amorphous InGaZnO4 cooled from the melt at 3 K/ps, O atom (bonded to 1 In, 1 Ga and 1 Zn; 3.64 Å from the defect) at an O vacancy (charge +2; the missing O was bonded to 2 In, 1 Ga and 1 Zn; nearest metals In at 2.4 Å, In at 2.5 Å, Zn at 2.5 Å, Ga at 2.9 Å and Ga at 3.4 Å)
functional: DFT (r2SCAN)
remark: such values missed their lab check; a learned potential made the glass
¹⁷O quadrupolar coupling constant C_Q: 4.48 MHz
EFG asymmetry parameter η: 0.48